Calculated properties

According to WC, HfZrMn4 (F-43m) (spins tetrahedral) (remark: doubtful: it includes the strain energy of another functional's geometry) has an energy relative to the solution from a ferromagnetic initial guess of 31.00 meV per Mn atom.

At the r2SCAN level, MnS₂Se₂V₂ (C2/m, monoclinic) (↑↑↓ spin order) (remark: doubtful) shows an energy relative to the solution from a ferromagnetic initial guess of -51.15 meV per Mn atom.

At the PBEsol+SOC level, Au₂LiMn (Fm3̄m, cubic) (moments aligned ↑↑↓↓) (remark: doubtful) shows an energy relative to the solution from a ferromagnetic initial guess of 22.87 meV per Mn atom.

At the r2SCAN level, B₄Co₂Mn (Immm, orthorhombic) (spiral order, spins rotating in 90° steps) (remark: doubtful) shows an energy relative to the solution from a ferromagnetic initial guess of 10.50 meV per Mn atom.

At the r2SCAN level, Cu₂GaMn (Fm3̄m, cubic) (moments aligned ↑↑↓↓) (remark: doubtful) shows an energy relative to the solution from a ferromagnetic initial guess of 74.58 meV per Mn atom.

According to optB86b-vdW, As₂Ba₂MnNNi (P1, triclinic) (↑↑↓ spin order) (remark: doubtful: it includes the strain energy of another functional's geometry) has an energy relative to the solution from a ferromagnetic initial guess of 29.49 meV per Mn atom.

According to HSE06, Cl₆GeMn₂ (C2/m, monoclinic) (moments aligned ↑↑↓↓) (remark: doubtful: the k-mesh, or the interpolation on it, may be too coarse) has an energy relative to the solution from a ferromagnetic initial guess of -6.986 meV per Mn atom.

At the OFR2 level, MnNi3Ga2 (P-3m1) (spins up-up-down) (remark: doubtful) shows an energy relative to the solution from a ferromagnetic initial guess of -2.711 meV per Mn atom.